Simulation summary

Q: What does HSE06 give for C on O's site next to Ti on Hf's site in monoclinic HfO2 in P21/c (charge +1, spin 1/2, on the O site with 3 Hf at a mean 2.08 Å, about C1 symmetry, nucleus: O with 3 Hf at 2.03 to 2.13 Å, 2.82 Å from the atom with the most spin) (remark: this charge is never the stable one)?
A: The smallest-magnitude principal value of the ¹⁷O hyperfine tensor is -12.6 MHz, the intermediate-magnitude principal value of the ¹⁷O hyperfine tensor is -12.7 MHz, the largest-magnitude principal value of the ¹⁷O hyperfine tensor is -26.8 MHz and the core-polarization contribution to the ¹⁷O isotropic hyperfine coupling constant is 3.55 MHz.

Q: What does HSE06 give for the Zn_Al–Ge_Al pair in sapphire (aluminum oxide) (charge +1, spin 1/2, about C1 symmetry, nucleus: O with 3 Al at 1.87 to 1.94 Å and 1 Zn at 2.08 Å, 2.58 Å from the atom with the most spin)?
A: The smallest-magnitude principal value of the ¹⁷O hyperfine tensor is 6.87 MHz, the intermediate-magnitude principal value of the ¹⁷O hyperfine tensor is 6.93 MHz, the largest-magnitude principal value of the ¹⁷O hyperfine tensor is -99.8 MHz and the core-polarization contribution to the ¹⁷O isotropic hyperfine coupling constant is 29.7 MHz.